Calculated properties

According to DFT (PBE), Y2CoNiO6 [P4mm] (on the lattice of Bi2CoNiO6) has a net moment of 0.15 μB/atom.
According to DFT (PBE), SrFe9As3P2 [P63/mmc, hexagonal] has a net moment of 0.00 μB/atom.
According to DFT (PBEsol), MnNbGa2 [Pmn21, orthorhombic] (remark: not the ground state) has a net moment of 0.45 μB/atom.
According to DFT (r2SCAN), Cu2Mn2AsPb [P4mm] has a net moment of 1.40 μB/atom.